Computed values

Compound & Symmetry & System & Theory & Remark & Result \\
\hline
Cr2GaC & R3m & - & PET-OMat-S (machine-learned potential) & - & E$_f$ -0.16 eV per atom \\
antifluorite Mg2Ge & Fm-3m & Zr substituting for Mg, 1 in 16 & AM05 & doubtful: the moment doesn't fit the electron count, so bands are partly filled on this k-mesh & net spin magnetic moment per cell 1.414 Bohr magnetons; largest single-site spin moment (m$_{max}$) 0.353 Bohr magnetons \\